Relaxed structures from a DFT study of these cases:
- an O vacancy with added F near the interface of amorphous La2O3 on amorphous SiO2
- an O vacancy near the interface of amorphous La2O3 on amorphous SiO2

They can include metastable forms and reference structures, such as a clean host or a free molecule. Learned potentials proposed many of the starting structures, and made any amorphous part.

A periodic cell (FLa36O124Si35, net moment 1 μB), relaxed in HSE06:
196
Lattice="11 0 0 0 11 0 0 0 26.0342" pbc="T T T"
Si 1.341 3.849 0.059
La 4.915 10.354 0.129
O 5.632 8.03 0.268
O 0.966 8.14 0.337
La 1.332 0.834 0.479
O 7.404 10.762 0.636
O 9.973 0.364 0.836
La 8.71 2.969 0.767
O 2.697 3.301 0.835
O 0.094 3.233 0.884
La 10.33 6.412 0.92
O 3.031 10.482 1.138
La 2.824 6.966 1.375
O 6.091 3.206 1.538
O 8.781 4.901 2.22
O 9.518 8.179 2.534
O 5.384 10.472 2.477
O 0.933 6.079 2.598
La 7.264 8.888 2.575
O 8.591 1.977 2.826
La 6.463 5.212 2.847
O 1.277 0.866 2.944
O 4.111 5.649 2.882
La 6.362 1.454 3.329
La 2.663 3.796 3.307
La 10.065 10.984 3.291
O 2.842 8.268 3.354
La 3.112 10.572 3.504
O 4.038 2.158 4.066
O 6.445 7.358 4.074
La 9.609 3.817 4.231
La 0.146 7.504 4.217
O 7.987 10.136 4.398
O 6.91 3.886 4.57
O 0.948 3.594 4.844
La 4.036 7.089 4.92
O 0.368 9.76 4.872
O 10.045 1.571 5.044
O 3.541 4.85 5.524
O 10.043 5.714 5.627
O 6.255 1.208 5.663
La 1.184 1.431 5.811
La 5.162 3.209 6.031
O 1.808 7.293 5.999
O 2.874 10.761 6.145
La 7.402 8.454 6.212
La 8.371 0.947 6.432
La 1.456 5.085 6.711
O 5.138 8.45 6.663
La 1.255 9.283 7.068
O 8.736 3.059 7.608
O 1.661 2.795 7.657
F 6.694 6.512 7.682
O 9.29 8.044 7.697
O 7.428 10.257 7.71
La 4.784 10.491 7.683
O 10.707 0.306 7.782
La 8.96 5.664 7.782
O 5.082 1.878 8.272
O 5.37 4.076 8.33
O 10.954 5.138 8.613
O 2.864 9.196 8.647
O 2.811 5.545 8.854
La 10.729 2.631 9.055
La 4.599 7.107 9.096
La 9.386 9.862 9.201
La 7.13 2.809 9.319
La 3.307 3.126 9.32
O 5.211 9.259 9.842
O 8.279 4.696 10.035
O 9.014 1.377 10.12
La 1.168 6.033 10.443
O 0.174 8.762 10.578
O 2.576 1.177 10.716
O 1.194 3.657 10.652
La 2.698 9.805 10.869
O 6.001 6.689 11.167
O 3.141 7.309 11.163
O 8.495 9.841 11.442
O 6.527 2.353 11.619
O 4.151 3.768 11.555
La 6.34 8.933 11.748
La 7.942 5.402 12.095
La 8.583 1.166 12.293
La 2.021 2.547 12.445
Si 5.381 3.149 12.431
O 4.713 10.513 12.482
O 10.639 6.28 12.62
La 10.276 8.777 12.686
La 4.246 6.117 12.78
O 0.057 1.487 13.057
O 1.906 5.04 13.14
O 1.545 9.759 13.116
O 8.845 3.426 13.219
O 5.993 4.441 13.172
O 4.592 2.07 13.409
O 8.162 7.602 13.365
Si 4.7 0.467 13.752
Si 0.556 5.632 13.796
O 5.668 7.697 13.932
O 9.54 10.717 14.034
Si 10.627 0.817 14.479
O 3.328 0.231 14.583
O 6.09 0.3 14.612
Si 7.125 7.739 14.613
Si 2.046 10.225 14.563
Si 9.448 3.533 14.703
O 10.733 4.539 14.683
O 0.96 6.848 14.864
O 0.868 0.115 15.282
O 9.928 2.08 15.281
O 3.508 6.344 15.414
O 2.5 8.898 15.393
O 7.369 9.142 15.405
O 8.27 4.106 15.681
O 7.431 6.591 15.724
Si 2.216 7.357 15.737
Si 6.706 10.511 15.901
O 5.648 4.771 16.186
Si 7.245 5.14 16.378
Si 4.231 5.415 16.594
O 7.807 0.413 16.671
O 5.476 10.226 16.91
O 3.122 4.294 16.961
O 2.068 7.305 17.352
O 0.971 2.884 17.738
O 4.47 6.412 17.843
Si 8.287 1.145 18.022
O 7.604 5.148 17.973
O 9.894 1.329 18.115
O 7.571 2.584 18.189
Si 2.385 3.523 18.176
Si 3.317 7.42 18.396
Si 5.179 9.864 18.447
O 3.897 8.902 18.508
O 3.403 2.354 18.614
Si 10.756 2.541 18.758
O 9.767 3.82 18.916
Si 8.147 3.93 18.893
O 6.5 9.141 19.089
O 4.823 0.214 19.262
O 7.855 0.323 19.33
O 1.983 4.519 19.397
Si 3.757 1.296 19.778
O 2.86 6.928 19.837
Si 7.592 9.909 20.017
O 0.364 2.156 20.218
O 9.032 9.196 20.25
O 2.423 0.527 20.266
O 7.639 4.035 20.422
Si 2.515 5.524 20.542
O 4.39 2.166 20.99
Si 1.097 0.991 21.084
O 3.851 4.822 21.107
O 0.311 8.191 21.217
O 0.042 10.785 21.167
Si 10.245 9.398 21.329
O 6.835 10.163 21.413
O 1.488 5.926 21.737
Si 4.396 3.519 21.867
Si 7.459 3.786 22.001
O 2.846 8.097 22.239
Si 1.33 7.475 22.256
O 5.881 3.832 22.368
O 1.63 1.518 22.519
O 8.012 2.334 22.5
O 8.157 4.967 22.83
O 9.539 9.408 22.769
Si 6.296 10.085 22.898
O 4.745 9.679 23.073
O 3.498 3.301 23.197
Si 3.862 8.366 23.445
O 6.373 0.531 23.613
O 7.157 9.012 23.74
Si 2.45 2.159 23.769
O 4.89 7.181 23.795
O 0.828 7.751 23.761
Si 7.551 1.631 23.901
Si 8.738 8.688 23.945
O 8.98 7.114 23.993
Si 8.3 5.664 24.28
O 8.776 0.835 24.62
O 1.346 2.953 24.672
O 3.356 1.309 24.794
O 3.044 8.666 24.826
O 0.959 10.308 24.782
O 6.983 2.701 24.93
O 6.854 5.951 24.982
Si 1.341 8.795 24.961
O 9.193 4.902 25.339
Si 5.488 6.782 25.277
O 9.162 9.28 25.381
La 4.843 3.431 25.721
O 1.349 5.423 25.939
Si 8.824 10.791 25.916
O 4.504 5.703 25.95

A periodic cell (FLa36O124Si35, net moment 1 μB), relaxed in HSE06:
196
Lattice="11 0 0 0 11 0 0 0 26.0342" pbc="T T T"
Si 1.342 3.872 0.051
La 4.917 10.377 0.121
O 5.632 8.052 0.262
O 0.967 8.162 0.328
La 1.334 0.857 0.47
O 7.405 10.784 0.626
O 9.974 0.39 0.827
La 8.712 2.992 0.759
O 2.698 3.324 0.827
O 0.096 3.256 0.876
La 10.332 6.434 0.912
O 3.033 10.504 1.13
La 2.825 6.99 1.366
O 6.094 3.23 1.53
O 8.783 4.924 2.213
O 9.519 8.203 2.526
O 5.385 10.496 2.469
O 0.935 6.101 2.59
La 7.267 8.912 2.568
O 8.592 2.001 2.819
La 6.465 5.237 2.839
O 1.279 0.889 2.936
O 4.114 5.674 2.874
La 10.066 0.009 3.284
La 6.363 1.478 3.322
La 2.665 3.821 3.3
O 2.842 8.291 3.346
La 3.114 10.595 3.496
O 4.039 2.183 4.059
O 6.447 7.383 4.066
La 9.611 3.84 4.223
La 0.149 7.528 4.209
O 7.988 10.16 4.39
O 6.912 3.912 4.562
O 0.95 3.619 4.836
La 4.038 7.114 4.912
O 0.369 9.784 4.863
O 10.047 1.594 5.037
O 3.543 4.875 5.515
O 10.045 5.738 5.619
O 6.258 1.234 5.656
La 1.187 1.456 5.803
La 5.165 3.235 6.023
O 1.81 7.317 5.991
O 2.876 10.784 6.137
La 7.405 8.478 6.205
La 8.374 0.971 6.424
La 1.458 5.109 6.703
O 5.14 8.475 6.656
La 1.257 9.307 7.06
O 1.663 2.82 7.649
O 8.738 3.083 7.6
F 6.696 6.538 7.678
O 9.291 8.068 7.689
O 7.43 10.28 7.702
La 4.787 10.516 7.675
O 10.709 0.33 7.774
La 8.961 5.687 7.774
O 5.083 1.903 8.264
O 5.372 4.1 8.322
O 10.955 5.163 8.605
O 2.866 9.219 8.639
O 2.813 5.57 8.845
La 10.731 2.656 9.047
La 4.6 7.133 9.087
La 9.388 9.885 9.194
La 7.132 2.833 9.311
La 3.309 3.151 9.312
O 5.21 9.286 9.836
O 8.281 4.72 10.027
O 9.017 1.401 10.113
La 1.169 6.059 10.435
O 1.196 3.682 10.644
O 0.173 8.78 10.569
O 2.579 1.202 10.708
La 2.704 9.83 10.861
O 6.004 6.714 11.159
O 3.143 7.334 11.155
O 8.497 9.866 11.434
O 4.153 3.792 11.547
O 6.529 2.377 11.611
La 6.343 8.957 11.74
La 7.944 5.426 12.087
La 8.585 1.19 12.286
La 2.023 2.572 12.437
Si 5.383 3.173 12.423
O 4.717 10.538 12.474
O 10.641 6.303 12.613
La 10.278 8.8 12.678
La 4.248 6.142 12.772
O 0.059 1.511 13.05
O 1.909 5.064 13.133
O 1.549 9.784 13.108
O 8.847 3.45 13.211
O 5.995 4.466 13.164
O 4.594 2.095 13.402
O 8.164 7.627 13.357
Si 4.703 0.492 13.745
Si 0.558 5.655 13.788
O 5.67 7.722 13.924
O 9.543 10.741 14.027
Si 10.63 0.841 14.471
O 3.331 0.254 14.576
O 6.094 0.326 14.604
Si 7.127 7.763 14.605
Si 2.049 10.249 14.555
Si 9.45 3.557 14.695
O 10.736 4.562 14.675
O 0.962 6.871 14.856
O 0.872 0.14 15.273
O 9.929 2.103 15.273
O 3.511 6.367 15.406
O 2.502 8.921 15.385
O 7.37 9.166 15.399
O 8.272 4.13 15.673
O 7.433 6.615 15.715
Si 2.218 7.381 15.729
Si 6.707 10.535 15.894
O 5.65 4.794 16.178
Si 7.247 5.163 16.37
Si 4.232 5.437 16.585
O 7.807 0.434 16.668
O 5.473 10.252 16.899
O 3.123 4.316 16.952
O 2.07 7.329 17.344
O 0.973 2.906 17.731
O 4.471 6.434 17.836
Si 8.287 1.168 18.018
O 7.606 5.172 17.965
O 9.894 1.351 18.109
O 7.572 2.609 18.182
Si 2.387 3.545 18.168
Si 3.32 7.442 18.389
Si 5.18 9.887 18.436
O 3.9 8.924 18.5
O 3.404 2.377 18.606
Si 10.758 2.564 18.751
O 9.769 3.843 18.907
Si 8.149 3.954 18.885
O 6.505 9.166 19.071
O 4.825 0.236 19.254
O 7.855 0.35 19.329
O 1.985 4.543 19.388
Si 3.758 1.319 19.77
O 2.863 6.951 19.83
Si 7.594 9.93 20.006
O 0.366 2.18 20.21
O 9.035 9.22 20.237
O 2.424 0.55 20.257
O 7.642 4.062 20.413
Si 2.517 5.547 20.533
O 4.392 2.188 20.982
Si 1.099 1.014 21.076
O 3.852 4.845 21.099
O 0.314 8.215 21.208
O 0.043 10.808 21.16
Si 10.247 9.421 21.319
O 6.833 10.169 21.402
O 1.49 5.95 21.729
Si 4.398 3.541 21.859
Si 7.461 3.812 21.992
Si 1.332 7.498 22.247
O 2.848 8.12 22.231
O 5.883 3.854 22.359
O 1.633 1.54 22.511
O 8.018 2.361 22.492
O 8.157 4.994 22.822
O 9.538 9.428 22.758
Si 6.298 10.106 22.89
O 4.747 9.703 23.07
O 3.502 3.323 23.189
Si 3.864 8.389 23.439
O 6.377 0.557 23.595
O 7.159 9.038 23.738
Si 2.453 2.182 23.761
O 4.893 7.204 23.787
O 0.828 7.774 23.752
Si 7.554 1.655 23.89
Si 8.74 8.712 23.938
O 8.98 7.137 23.989
Si 8.301 5.687 24.274
O 8.778 0.858 24.61
O 1.349 2.976 24.664
O 3.359 1.332 24.787
O 3.045 8.687 24.819
O 0.961 10.331 24.773
O 6.984 2.723 24.922
O 6.854 5.972 24.977
Si 1.342 8.817 24.952
O 9.194 4.923 25.331
Si 5.489 6.804 25.27
O 9.167 9.305 25.373
La 4.845 3.454 25.713
O 1.351 5.446 25.931
O 4.503 5.726 25.941
Si 8.826 10.816 25.907

A periodic cell (FLa36O124Si35, charge -1), relaxed in HSE06:
196
Lattice="11 0 0 0 11 0 0 0 26.0342" pbc="T T T"
Si 1.352 3.84 0.081
La 4.862 10.43 0.082
O 5.652 8.084 0.242
O 0.967 8.145 0.325
La 1.293 0.835 0.497
O 7.375 10.767 0.55
O 9.939 0.36 0.834
La 8.7 2.978 0.8
O 0.093 3.206 0.867
O 2.702 3.279 0.859
La 10.322 6.423 0.946
O 2.99 10.474 1.102
La 2.811 6.989 1.429
O 6.118 3.246 1.53
O 8.803 4.896 2.243
La 7.184 8.936 2.438
O 5.369 10.572 2.409
O 9.415 8.141 2.515
O 0.906 6.166 2.629
O 8.592 1.99 2.842
La 6.466 5.282 2.797
O 4.087 5.618 2.922
O 1.252 0.854 2.954
O 2.986 8.3 3.335
La 10.025 10.975 3.31
La 6.366 1.489 3.435
La 2.698 3.751 3.377
La 3.139 10.599 3.488
O 6.375 7.427 3.992
O 4.079 2.149 4.095
La 9.512 3.778 4.324
La 10.967 7.428 4.293
O 7.862 10.187 4.291
O 6.92 4.023 4.535
O 0.24 9.666 4.848
O 0.932 3.564 4.881
La 3.987 7.053 4.95
O 10.038 1.526 5.074
O 3.524 4.801 5.591
O 6.41 1.428 5.734
O 9.948 5.675 5.666
La 1.166 1.428 5.837
O 1.744 7.241 5.992
La 7.36 8.536 6.017
O 2.889 10.681 5.989
La 5.314 3.411 6.172
La 8.469 0.937 6.609
La 1.39 5.041 6.753
O 5.2 8.14 6.798
La 1.249 9.307 7.02
O 8.731 3.118 7.503
O 9.012 7.943 7.509
O 1.413 2.726 7.74
O 7.304 10.205 7.651
La 4.803 10.418 7.74
O 10.573 10.973 7.672
La 8.782 5.646 7.849
O 6.256 4.931 8.057
O 4.952 1.978 8.241
O 10.893 5.248 8.615
O 2.79 9.668 8.628
O 2.861 5.339 8.821
La 4.766 6.746 9.04
La 6.974 2.92 9.203
La 10.496 2.854 9.222
La 9.28 9.625 9.16
La 3.118 2.884 9.354
O 5.218 9.033 9.728
O 8.81 1.349 9.906
O 8.588 4.369 10.091
La 1.174 6.029 10.447
F 8.608 7.381 10.517
O 0.266 8.759 10.483
O 1.132 3.66 10.73
O 2.563 1.161 10.859
La 2.66 9.72 10.858
O 5.961 6.483 11.112
O 3.124 7.226 11.101
O 8.452 9.948 11.416
O 6.479 2.37 11.495
O 4.119 3.753 11.484
La 6.407 8.786 11.598
La 8.019 5.43 11.977
La 8.516 1.183 12.136
Si 5.357 3.14 12.357
O 4.839 10.447 12.396
La 2.001 2.549 12.544
O 10.715 6.276 12.625
La 10.193 8.742 12.559
La 4.249 6.066 12.761
O 10.994 1.478 12.963
O 5.969 4.404 13.137
O 1.467 9.639 13.085
O 8.814 3.436 13.182
O 1.948 5.008 13.225
O 4.591 2.025 13.318
O 8.181 7.584 13.393
Si 4.71 0.417 13.646
Si 0.579 5.616 13.826
O 5.674 7.676 13.858
O 9.482 10.7 13.954
O 3.284 0.178 14.399
Si 10.563 0.799 14.381
Si 1.992 10.187 14.487
O 6.032 0.306 14.615
Si 7.105 7.732 14.592
Si 9.418 3.521 14.658
O 10.72 4.512 14.664
O 0.958 6.806 14.927
O 0.84 0.131 15.175
O 9.897 2.06 15.221
O 3.528 6.374 15.435
O 2.466 8.912 15.392
O 7.312 9.133 15.403
O 8.262 4.103 15.666
O 7.379 6.595 15.728
Si 2.217 7.367 15.751
Si 6.666 10.513 15.88
O 5.636 4.751 16.196
Si 7.236 5.133 16.361
Si 4.232 5.422 16.6
O 7.777 0.409 16.656
O 5.446 10.236 16.911
O 3.111 4.309 16.964
O 2.082 7.327 17.369
O 0.981 2.871 17.733
O 4.476 6.403 17.865
Si 8.281 1.145 17.993
O 7.607 5.146 17.958
O 9.89 1.329 18.081
O 7.569 2.585 18.178
Si 2.386 3.525 18.175
Si 3.328 7.419 18.412
Si 5.184 9.868 18.448
O 3.913 8.897 18.545
O 3.414 2.365 18.616
Si 10.754 2.531 18.738
O 9.772 3.815 18.896
Si 8.151 3.93 18.875
O 6.517 9.148 19.069
O 4.832 0.218 19.27
O 7.869 0.33 19.314
O 1.97 4.513 19.4
Si 3.768 1.304 19.778
O 2.855 6.92 19.845
Si 7.609 9.914 19.997
O 0.354 2.146 20.204
O 9.051 9.204 20.225
O 2.43 0.54 20.262
O 7.656 4.044 20.41
Si 2.505 5.517 20.545
O 4.403 2.168 20.991
Si 1.103 1 21.081
O 3.839 4.815 21.109
O 0.319 8.188 21.203
O 0.061 10.783 21.166
Si 10.258 9.399 21.314
O 6.853 10.161 21.392
O 1.479 5.922 21.74
Si 4.404 3.521 21.87
Si 7.467 3.797 21.99
O 2.849 8.091 22.226
O 5.889 3.857 22.347
Si 1.332 7.475 22.251
O 1.637 1.537 22.512
O 8.009 2.342 22.488
O 9.544 9.407 22.748
O 8.165 4.971 22.827
Si 6.309 10.078 22.877
O 4.757 9.67 23.038
O 3.521 3.295 23.204
Si 3.861 8.372 23.435
O 6.382 0.525 23.586
O 7.166 8.995 23.707
Si 2.463 2.16 23.775
O 4.87 7.177 23.804
O 0.831 7.761 23.753
Si 7.55 1.636 23.89
Si 8.747 8.684 23.925
O 8.998 7.112 23.971
Si 8.306 5.671 24.279
O 8.791 0.844 24.584
O 1.373 2.965 24.677
O 3.364 1.291 24.787
O 3.041 8.703 24.802
O 0.936 10.318 24.771
O 6.967 2.694 24.92
O 6.86 5.984 24.969
Si 1.337 8.81 24.956
O 9.184 4.909 25.346
Si 5.496 6.814 25.285
O 9.165 9.285 25.356
La 4.848 3.458 25.763
Si 8.815 10.8 25.879
O 1.36 5.415 25.98
O 4.54 5.738 26.004

A periodic cell (FLa36O124Si35, charge -1), relaxed in HSE06:
196
Lattice="11 0 0 0 11 0 0 0 26.0342" pbc="T T T"
Si 1.353 3.863 0.072
La 4.863 10.454 0.074
O 5.652 8.107 0.236
O 0.969 8.169 0.319
La 1.294 0.859 0.489
O 7.377 10.79 0.541
O 9.94 0.383 0.827
La 8.701 3.002 0.791
O 0.095 3.228 0.858
O 2.703 3.301 0.851
La 10.324 6.447 0.939
O 2.992 10.5 1.094
La 2.814 7.011 1.421
O 6.121 3.269 1.522
O 8.805 4.919 2.235
La 7.184 8.959 2.429
O 5.371 10.595 2.401
O 9.415 8.165 2.507
O 0.907 6.192 2.622
O 8.595 2.014 2.834
La 6.467 5.305 2.788
O 1.253 0.879 2.947
O 4.088 5.638 2.914
O 2.995 8.324 3.325
La 10.027 10.999 3.302
La 6.369 1.511 3.428
La 2.699 3.771 3.369
La 3.142 10.623 3.479
O 6.377 7.449 3.985
O 4.082 2.171 4.086
La 9.513 3.801 4.316
La 10.964 7.451 4.286
O 7.862 10.212 4.282
O 6.921 4.045 4.527
O 0.241 9.688 4.839
O 0.933 3.587 4.874
La 3.989 7.075 4.941
O 10.038 1.549 5.067
O 3.524 4.823 5.584
O 6.412 1.451 5.727
O 9.948 5.697 5.659
La 1.167 1.451 5.83
O 1.744 7.263 5.982
La 7.36 8.561 6.008
O 2.889 10.705 5.983
La 5.316 3.435 6.164
La 8.47 0.961 6.603
La 1.39 5.064 6.745
O 5.201 8.164 6.791
La 1.251 9.329 7.01
O 8.731 3.142 7.496
O 9.013 7.966 7.497
O 7.305 10.228 7.644
O 1.412 2.75 7.733
La 4.804 10.442 7.733
O 10.576 10.994 7.663
La 8.782 5.671 7.842
O 6.257 4.956 8.049
O 4.953 2.002 8.234
O 10.894 5.274 8.607
O 2.791 9.687 8.62
O 2.862 5.364 8.813
La 4.767 6.772 9.031
La 6.975 2.944 9.195
La 10.496 2.881 9.216
La 9.283 9.646 9.15
La 3.119 2.91 9.346
O 5.218 9.059 9.722
O 8.811 1.374 9.897
O 8.589 4.391 10.084
La 1.176 6.055 10.438
F 8.616 7.401 10.506
O 0.269 8.781 10.475
O 1.134 3.686 10.723
La 2.663 9.744 10.85
O 2.565 1.186 10.851
O 5.963 6.509 11.104
O 3.126 7.251 11.094
O 8.455 9.971 11.406
O 6.48 2.392 11.488
O 4.121 3.777 11.476
La 6.408 8.812 11.59
La 8.021 5.454 11.97
La 8.518 1.206 12.127
Si 5.359 3.164 12.35
O 4.841 10.473 12.389
La 2.003 2.573 12.536
O 10.717 6.299 12.617
La 10.196 8.766 12.551
La 4.252 6.09 12.753
O 10.996 1.501 12.954
O 5.972 4.428 13.128
O 1.469 9.664 13.076
O 8.816 3.46 13.173
O 1.95 5.031 13.22
O 4.593 2.05 13.312
O 8.183 7.608 13.384
Si 4.712 0.442 13.638
Si 0.581 5.64 13.82
O 5.676 7.699 13.85
O 9.484 10.724 13.945
O 3.286 0.203 14.391
Si 10.565 0.823 14.372
Si 1.994 10.212 14.479
O 6.034 0.331 14.608
Si 9.42 3.545 14.649
Si 7.107 7.756 14.584
O 10.721 4.536 14.658
O 0.961 6.83 14.92
O 0.841 0.155 15.167
O 9.898 2.083 15.212
O 3.53 6.399 15.427
O 2.468 8.936 15.383
O 7.314 9.157 15.394
O 8.263 4.126 15.657
O 7.382 6.619 15.72
Si 2.22 7.392 15.743
Si 6.666 10.536 15.872
O 5.638 4.776 16.188
Si 7.238 5.157 16.352
Si 4.235 5.448 16.592
O 7.775 0.429 16.653
O 5.443 10.255 16.899
O 3.113 4.336 16.958
O 2.085 7.354 17.361
O 0.983 2.896 17.723
O 7.609 5.17 17.95
O 4.479 6.43 17.857
Si 8.282 1.168 17.987
O 9.892 1.353 18.07
O 7.57 2.608 18.172
Si 2.387 3.55 18.167
Si 3.33 7.443 18.405
Si 5.186 9.892 18.438
O 3.915 8.921 18.543
O 3.416 2.389 18.606
Si 10.756 2.554 18.729
O 9.774 3.838 18.888
Si 8.153 3.954 18.868
O 6.522 9.175 19.055
O 4.837 0.244 19.258
O 7.876 0.357 19.312
O 1.97 4.534 19.394
Si 3.772 1.328 19.768
O 2.856 6.942 19.837
Si 7.612 9.938 19.988
O 0.356 2.168 20.193
O 9.053 9.225 20.218
O 2.435 0.564 20.253
O 7.659 4.069 20.402
Si 2.507 5.54 20.537
O 4.408 2.192 20.981
Si 1.107 1.022 21.071
O 3.842 4.838 21.099
O 0.321 8.21 21.196
O 0.065 10.804 21.155
Si 10.26 9.421 21.306
O 6.852 10.179 21.382
O 1.483 5.944 21.734
Si 4.407 3.544 21.861
Si 7.47 3.821 21.982
Si 1.335 7.498 22.244
O 2.852 8.115 22.219
O 5.892 3.88 22.339
O 1.639 1.559 22.503
O 8.012 2.367 22.48
O 9.546 9.432 22.739
O 8.167 4.995 22.82
Si 6.311 10.101 22.868
O 4.759 9.694 23.033
O 3.523 3.317 23.194
Si 3.863 8.395 23.428
O 6.386 0.549 23.575
O 0.834 7.784 23.746
O 7.168 9.019 23.699
Si 2.464 2.183 23.766
O 4.872 7.2 23.797
Si 7.553 1.66 23.881
Si 8.75 8.708 23.917
O 9.002 7.136 23.961
Si 8.309 5.697 24.271
O 8.793 0.869 24.577
O 1.375 2.989 24.667
O 3.366 1.314 24.778
O 3.043 8.726 24.795
O 0.938 10.341 24.763
O 6.968 2.717 24.912
Si 1.34 8.834 24.949
O 6.865 6.011 24.962
O 9.186 4.934 25.338
Si 5.498 6.837 25.277
O 9.168 9.309 25.348
La 4.849 3.479 25.756
Si 8.817 10.824 25.872
O 1.362 5.438 25.973
O 4.544 5.76 25.996

A periodic cell (La36O124Si35), relaxed in r2SCAN:
195
Lattice="11 0 0 0 11 0 0 0 26.0342" pbc="T T T"
Si 1.345 3.868 0.069
La 4.886 10.419 0.07
O 5.707 8.068 0.265
O 0.924 8.173 0.341
La 1.322 0.839 0.477
O 7.393 10.808 0.576
O 9.956 0.408 0.811
La 8.696 2.961 0.767
O 2.715 3.325 0.83
O 0.099 3.27 0.914
La 10.306 6.418 0.896
O 2.999 10.415 1.095
La 2.792 7.005 1.383
O 6.084 3.243 1.534
O 8.762 4.956 2.177
O 5.37 10.53 2.44
La 7.237 8.955 2.467
O 0.885 6.07 2.583
O 9.509 8.274 2.571
O 8.585 2.014 2.844
La 6.447 5.29 2.79
O 1.281 0.9 2.931
O 4.088 5.702 2.922
La 10.038 0.012 3.285
La 2.706 3.793 3.319
La 6.335 1.509 3.427
O 2.699 8.262 3.393
La 3.122 10.585 3.489
O 6.386 7.462 4.028
O 4.041 2.164 4.089
La 9.626 3.88 4.203
La 0.192 7.548 4.215
O 7.901 10.246 4.359
O 6.947 4.012 4.55
O 0.984 3.623 4.869
O 0.317 9.82 4.916
O 10.097 1.625 5.033
La 4.005 7.117 4.961
O 3.571 4.888 5.598
O 9.999 5.761 5.624
O 6.289 1.381 5.768
La 1.221 1.466 5.785
O 2.998 10.652 5.978
O 1.804 7.321 6.094
La 7.409 8.508 6.075
La 5.318 3.446 6.195
La 8.444 0.971 6.467
La 1.431 5.083 6.763
O 5.253 8.148 6.855
La 1.3 9.397 7.072
O 8.723 3.067 7.578
O 7.37 10.268 7.648
O 10.583 0.151 7.731
O 1.496 2.743 7.723
La 4.85 10.534 7.682
La 8.798 5.574 7.769
O 8.879 7.897 7.793
O 6.259 4.923 8.059
O 5.002 1.99 8.304
O 10.906 5.195 8.605
O 2.783 9.941 8.668
O 2.897 5.366 8.849
La 4.832 6.765 9.033
La 10.556 2.757 9.182
La 9.299 9.787 9.17
La 7.004 2.933 9.273
La 3.154 2.913 9.395
O 5.17 9.104 9.789
O 8.851 1.325 10.049
O 8.565 4.501 10.136
La 1.164 6.046 10.443
O 0.137 8.544 10.514
O 1.129 3.642 10.741
O 2.616 1.199 10.943
La 2.837 9.791 10.888
O 6.13 6.548 11.106
O 3.189 7.255 11.116
O 8.497 9.792 11.425
O 4.153 3.794 11.537
O 6.513 2.399 11.588
La 6.362 8.831 11.675
La 8.032 5.325 12.129
La 8.498 1.113 12.247
Si 5.371 3.167 12.43
O 4.838 10.53 12.422
La 1.976 2.568 12.596
O 10.645 6.226 12.646
La 10.287 8.726 12.657
La 4.241 6.087 12.781
O 10.993 1.417 13.012
O 1.561 9.672 13.085
O 5.99 4.435 13.211
O 1.943 5.048 13.196
O 8.836 3.34 13.251
O 4.602 2.072 13.406
O 8.178 7.58 13.36
Si 4.741 0.463 13.71
Si 0.565 5.604 13.831
O 5.67 7.695 13.888
O 9.497 10.652 14.043
O 3.348 0.179 14.499
Si 10.594 0.753 14.451
Si 2.059 10.178 14.52
O 6.115 0.309 14.605
Si 7.123 7.722 14.592
Si 9.459 3.465 14.726
O 10.762 4.46 14.679
O 0.942 6.819 14.907
O 0.881 0.084 15.22
O 9.949 2.017 15.304
O 3.52 6.33 15.419
O 2.514 8.875 15.39
O 7.35 9.112 15.413
O 8.291 4.072 15.698
O 7.411 6.553 15.688
Si 2.222 7.338 15.749
Si 6.707 10.498 15.893
O 5.645 4.726 16.188
Si 7.243 5.109 16.365
Si 4.235 5.388 16.596
O 7.812 0.376 16.69
O 5.452 10.234 16.885
O 3.11 4.275 16.953
O 2.077 7.287 17.365
O 0.968 2.862 17.737
O 4.479 6.38 17.853
Si 8.281 1.131 18.034
O 7.601 5.146 17.962
O 9.89 1.308 18.131
O 7.564 2.576 18.17
Si 2.375 3.517 18.181
Si 3.332 7.401 18.405
Si 5.18 9.862 18.427
O 3.908 8.886 18.506
O 3.402 2.366 18.649
Si 10.752 2.528 18.762
O 9.759 3.808 18.916
Si 8.137 3.923 18.88
O 6.517 9.146 19.047
O 4.824 0.208 19.256
O 7.842 0.341 19.364
O 1.953 4.533 19.382
Si 3.758 1.283 19.793
O 2.875 6.922 19.853
Si 7.588 9.902 20.011
O 0.37 2.157 20.224
O 9.032 9.194 20.243
O 2.421 0.508 20.27
O 7.607 4.039 20.403
Si 2.505 5.514 20.541
O 4.397 2.13 21.023
Si 1.096 0.985 21.089
O 3.838 4.788 21.089
O 0.316 8.186 21.213
O 0.032 10.784 21.177
Si 10.243 9.39 21.329
O 6.806 10.108 21.404
O 1.482 5.913 21.743
Si 4.388 3.502 21.877
Si 7.444 3.792 21.985
Si 1.325 7.464 22.261
O 2.847 8.078 22.254
O 5.87 3.836 22.383
O 1.631 1.516 22.524
O 8.009 2.337 22.467
O 8.145 4.98 22.807
O 9.532 9.385 22.769
Si 6.288 10.069 22.9
O 4.735 9.671 23.108
O 3.487 3.307 23.21
Si 3.857 8.346 23.468
O 6.369 0.533 23.582
Si 2.444 2.156 23.78
O 4.895 7.167 23.822
O 0.808 7.745 23.765
O 7.153 9.006 23.755
Si 7.557 1.628 23.869
O 8.975 7.102 24.032
Si 8.736 8.678 23.958
Si 8.301 5.639 24.276
O 8.795 0.821 24.555
O 1.34 2.944 24.691
O 0.95 10.319 24.744
O 3.36 1.292 24.795
O 3.027 8.642 24.844
O 6.993 2.693 24.909
O 6.853 5.909 24.997
Si 1.32 8.804 24.957
O 9.214 4.856 25.302
Si 5.517 6.798 25.306
O 9.169 9.282 25.39
La 4.862 3.47 25.702
O 1.357 5.444 25.915
Si 8.827 10.812 25.878
O 4.53 5.748 26.028
